Calculated properties

NiAl2 (P-62m), lattice fixed to that of IrAl2 | hybrid DFT (HSE06) | electronic density of states near the Fermi level (within about 0.2 eV) 0.302 states/eV per atom
MnCuAl (P4/nmm) | optB86b-vdW+SOC | electronic density of states near the Fermi level (within about 0.2 eV) 0.657 states/eV per atom
TaNbVN3 (Amm2) | hybrid DFT (HSE06) | electronic density of states near the Fermi level (within about 0.2 eV) 0.044 states/eV per atom
ZrIr2As2 (I4/mmm) | hybrid DFT (HSE06) | electronic density of states near the Fermi level (within about 0.2 eV) 0.292 states/eV per atom
BaCdAl (I4/mmm), on the lattice of BaMgAl | DFT-PBEsol | electronic density of states near the Fermi level (within about 0.2 eV) 0.642 states/eV per atom
RuPt5 (Cmmm) | DFT-PBEsol | electronic density of states near the Fermi level (within about 0.2 eV) 1.535 states/eV per atom | G_VRH 106.1 GPa | VRH Young's modulus 284.4 GPa | ν (Hill average) 0.340 | isotropic aggregate V_P 4.656 km s⁻¹ | transverse acoustic velocity v_T in polycrystalline form 2.291 km s⁻¹
ZrTiC (P-62m) | rev-vdW-DF2 | electronic density of states near the Fermi level (within about 0.2 eV) 0.670 states/eV per atom
Ti2V3Pd (R-3m) | DFT-PBEsol | electronic density of states near the Fermi level (within about 0.2 eV) 0.874 states/eV per atom | G_VRH 75.48 GPa | VRH Young's modulus 198.3 GPa | elastic stiffness constant C11 262.9 GPa | elastic stiffness constant C12 126.6 GPa | elastic stiffness constant C13 125.0 GPa
TaMoSe2Te2 (P3m1), -1.6% isotropic strain within the (0001) plane | DFT (r2SCAN) | electronic density of states near the Fermi level (within about 0.2 eV) 0.474 states/eV per atom
TiMoN (P4/nmm) | AM05 | electronic density of states near the Fermi level (within about 0.2 eV) 0.616 states/eV per atom
Al8Ga (I4/mmm) | OFR2 | electronic density of states near the Fermi level (within about 0.2 eV) 0.406 states/eV per atom
Sc2SbTe (P-6m2), on the lattice of Sc2SbSe | optPBE-vdW | electronic density of states near the Fermi level (within about 0.2 eV) 0.505 states/eV per atom | average band velocity magnitude at E_F 4.269 10⁵ m/s
Pd3Cu5 (Cmmm), under uniaxial strain of +2.4% in the [001] direction | r2SCAN+SOC | electronic density of states near the Fermi level (within about 0.2 eV) 0.354 states/eV per atom
Ta3Rh5 (Cmmm), -1.6% biaxial strain in the (001) plane | hybrid DFT (HSE06) | electronic density of states near the Fermi level (within about 0.2 eV) 0.473 states/eV per atom | energy relative to the unstrained structure 7.628 meV/atom | average in-plane stress (tensile positive) -5.185 GPa
Au3In (Pm-3m) | SG4 | electronic density of states near the Fermi level (within about 0.2 eV) 0.312 states/eV per atom | average band velocity magnitude at E_F 11.70 10⁵ m/s
Rh2Co3Ni (C2/m), under uniaxial strain of +2% in the [001] direction | HSE12s (remark: doubtful: the cell isn't fully relaxed) | electronic density of states near the Fermi level (within about 0.2 eV) 0.275 states/eV per atom | spin polarization around the Fermi energy -3.23 % | max. atomic spin moment m_s 2.543 Bohr magnetons | energy relative to the unstrained structure 5.789 meV/atom | σ (uniaxial, tension positive) 1.354 GPa
Mg3Ir2RhAl3 (P-62m) | hybrid DFT (HSE06) | electronic density of states near the Fermi level (within about 0.2 eV) 0.302 states/eV per atom
B2 RhAl | DFT (LDA) | electronic density of states near the Fermi level (within about 0.2 eV) 0.267 states/eV per atom | average band velocity magnitude at E_F 5.008 10⁵ m/s
TiCo2Ge (Fm-3m), -1% biaxial strain in the (110) plane | DFT-PBEsol | electronic density of states near the Fermi level (within about 0.2 eV) 0.452 states/eV per atom | average band velocity magnitude at E_F 2.421 10⁵ m/s | spin polarization around the Fermi energy 14.59 % | max. atomic spin moment m_s 0.998 Bohr magnetons | energy relative to the unstrained structure 3.021 meV/atom | average in-plane stress (tensile positive) -3.990 GPa
La2Ir2Zn (Immm), on the lattice of La2Ni2Zn | DFT (r2SCAN) | electronic density of states near the Fermi level (within about 0.2 eV) 0.672 states/eV per atom | orientationally averaged unscreened plasma frequency 4.412 eV | (ρλ)_avg over directions 12.65 10⁻¹⁶ Ω m²
AuSnBi (F-43m) | hybrid DFT (HSE06) (remark: doubtful) | electronic density of states near the Fermi level (within about 0.2 eV) 0.336 states/eV per atom
Ge2SSeTe2 (P3m1), lattice fixed to that of Hf2SSeTe2 | HSEsol | electronic density of states near the Fermi level (within about 0.2 eV) 0.485 states/eV per atom
IrRhSn4 (P4/mmm) | DFT-PBEsol | electronic density of states near the Fermi level (within about 0.2 eV) 0.390 states/eV per atom | orientationally averaged unscreened plasma frequency 5.503 eV | intraband plasma frequency ω_p (E ∥ ab) 5.621 eV | intraband plasma frequency ω_p (E ∥ c) 5.258 eV | basal-plane resistivity scaling figure of merit (ρ_0λ) 12.81 10⁻¹⁶ Ω m²
Cr3Si-type Nb3Sb | DFT (LDA) | electronic density of states near the Fermi level (within about 0.2 eV) 0.573 states/eV per atom
Mo2GaC MAX phase | DFT (r2SCAN) | electronic density of states near the Fermi level (within about 0.2 eV) 0.535 states/eV per atom
Ba2IrZnO6 (Fm-3m), -2% isotropic strain within the (001) plane | DFT-PBEsol (remark: not the ground state; doubtful: two programs disagree under PBEsol) | electronic density of states near the Fermi level (within about 0.2 eV) 0.387 states/eV per atom
In5PAs2Sb2 (C2/m), sheared by +2.25% between the [001] and [010] axes | DFT-PBEsol | electronic density of states near the Fermi level (within about 0.2 eV) 0.493 states/eV per atom | energy relative to the unstrained structure 1.178 meV/atom | shear component of the stress tensor 0.684 GPa
AgZrPd2 (P4/mmm), on the lattice of MgZrPd2 | v2-sregTM | electronic density of states near the Fermi level (within about 0.2 eV) 0.673 states/eV per atom | average band velocity magnitude at E_F 4.021 10⁵ m/s
Ca2IrNi (R3m), lattice fixed to that of Sr2IrNi | vdW-DF2 | electronic density of states near the Fermi level (within about 0.2 eV) 0.954 states/eV per atom | average band velocity magnitude at E_F 2.223 10⁵ m/s
Y2AsTe (R3m), lattice fixed to that of Sc2AsTe | r2SCAN+SOC | electronic density of states near the Fermi level (within about 0.2 eV) 0.450 states/eV per atom | average band velocity magnitude at E_F 4.302 10⁵ m/s
Ni2CuIn4 (I4/mmm) | TM (remark: doubtful) | electronic density of states near the Fermi level (within about 0.2 eV) 0.379 states/eV per atom
NiB (Pnma) | HISS | electronic density of states near the Fermi level (within about 0.2 eV) 0.237 states/eV per atom